We ran r2SCAN+rVV10 on initially bare rutile GeO2(110), after adsorbing 3.7 HBr per nm² (1.07 nm² cell) (remark: from a provisional projection; sensitive to the slab's thickness) and found that its mean H-O ICOHP for added hydrogen bonded to 1 O is -8.66 eV and its avg. H-O bond order from ICOBI, added H on 1 O is 0.71.